{"compound": "SnO2", "space_group": "P42/mnm", "system": "rutile type, shear system (110)[001], other stress components held at zero", "method": "r2SCAN", "elastic strain energy per atom at a shear strain of 1.4% [meV atom⁻¹]": 0.7, "elastic strain energy per atom at a shear strain of 3.5% [meV atom⁻¹]": 4.6, "elastic strain energy per atom at a shear strain of 7% [meV atom⁻¹]": 18.3, "elastic strain energy per atom at a shear strain of 10.5% [meV atom⁻¹]": 40.9, "elastic strain energy per atom at a shear strain of 14% [meV atom⁻¹]": 72.2, "elastic strain energy per atom at a shear strain of 17.5% [meV atom⁻¹]": 111.4}
{"compound": "Co", "space_group": "P63/mmc", "system": "in biaxial tension in (0001), equal strains in the plane, free along its normal", "method": "PBEsol", "stored elastic energy when biaxially strained by 12% [meV atom⁻¹]": 310.6, "stored elastic energy when biaxially strained by 14% [meV atom⁻¹]": 385.6, "stored elastic energy when biaxially strained by 16% [meV atom⁻¹]": 457.9}
{"compound": "W", "space_group": "Im-3m", "system": "ordered alloy with Zn substituting for 1 of 16 W atoms, neutral W15Zn supercell, space group Pm-3m, uniaxial tension along [100], transverse stresses relaxed", "method": "r2SCAN", "E_strain at tensile strain ε = 1% [meV atom⁻¹]": 1.9, "E_strain at tensile strain ε = 2.5% [meV atom⁻¹]": 11.2, "E_strain at tensile strain ε = 5% [meV atom⁻¹]": 41.7, "E_strain at tensile strain ε = 7.5% [meV atom⁻¹]": 86.6, "E_strain at tensile strain ε = 10% [meV atom⁻¹]": 140.2, "E_strain at tensile strain ε = 12.5% [meV atom⁻¹]": 197.5}
{"compound": "CuI", "space_group": "F-43m", "system": "under uniaxial tension along [110], all other stress components relaxed", "method": "r2SCAN", "E_strain at tensile strain ε = 1% [meV atom⁻¹]": 0.3, "E_strain at tensile strain ε = 2.5% [meV atom⁻¹]": 2.2, "E_strain at tensile strain ε = 5% [meV atom⁻¹]": 8.7, "E_strain at tensile strain ε = 7.5% [meV atom⁻¹]": 18.9, "E_strain at tensile strain ε = 10% [meV atom⁻¹]": 32.2, "E_strain at tensile strain ε = 12.5% [meV atom⁻¹]": 47.8}